Task: estimate the DFT (PBEsol) result for TaTiN2 [Pmn2_1, no. 31].
Answer: mean density of states in a window of roughly ±0.2 eV centred on EF 0.525 states/eV per atom, GH 62.68 GPa, VRH-averaged elastic modulus E 172.2 GPa, VRH Poisson's ratio 0.374, isotropic aggregate VP 6.008 km s⁻¹ and shear sound speed (polycrystalline) 2.698 km s⁻¹

Task: estimate the GAM result for Ti3Nb3Si4 [Amm2].
Answer: mean density of states in a window of roughly ±0.2 eV centred on EF 0.358 states/eV per atom

Task: estimate the vdW-DF-C09 result for In2NSb [R3m, no. 160] (remark: doubtful).
Answer: mean density of states in a window of roughly ±0.2 eV centred on EF 0.358 states/eV per atom and mean Fermi velocity ⟨vF⟩ 5.014 10⁵ m/s

Q: What does revTPSS give for ordered Zr0.5Ti0.5VSi [P4mm, no. 99]?
A: The mean density of states in a window of roughly ±0.2 eV centred on EF is 0.503 states/eV per atom.

Task: estimate the DFT (LDA) result for Ag2CdPbO4 [I-42m, no. 121].
Answer: mean density of states in a window of roughly ±0.2 eV centred on EF 0.346 states/eV per atom

Task: estimate the DFT (PBEsol) result for Cu2NiPt [P4/mmm, no. 123] (at the lattice parameters of Cu2NiCo) (remark: doubtful: the average over energy may be far from the value at the Fermi level itself, and can even change the other way).
Answer: mean density of states in a window of roughly ±0.2 eV centred on EF 1.049 states/eV per atom

Q: What does DFT (r2SCAN) give for TaW2 [Fd-3m]?
A: The mean density of states in a window of roughly ±0.2 eV centred on EF is 0.774 states/eV per atom, the orientationally averaged unscreened plasma frequency is 4.297 eV and the mean ρ0 × λ over crystal directions is 11.55 10⁻¹⁶ Ω m².

Task: estimate the OFR2 result for TiN [P-6m2, no. 187].
Answer: mean density of states in a window of roughly ±0.2 eV centred on EF 0.526 states/eV per atom, mean Fermi velocity ⟨vF⟩ 2.891 10⁵ m/s, spin polarization near the Fermi level 43.15 % and maximum site-projected spin moment 0.525 μ_B

Task: estimate the DFT (LDA) result for CaAuZn2Si [I4mm].
Answer: mean density of states in a window of roughly ±0.2 eV centred on EF 0.309 states/eV per atom

Task: estimate the DFT (LDA) result for TiNb3B4 [Pmm2, no. 25].
Answer: mean density of states in a window of roughly ±0.2 eV centred on EF 0.282 states/eV per atom

Q: What does PBEsol+D3(BJ) give for In2Ga2NSb3 [P3m1, no. 156]?
A: The mean density of states in a window of roughly ±0.2 eV centred on EF is 0.187 states/eV per atom.

Task: estimate the AM05 result for Ba2Ga3Si [P-6m2, no. 187].
Answer: mean density of states in a window of roughly ±0.2 eV centred on EF 0.640 states/eV per atom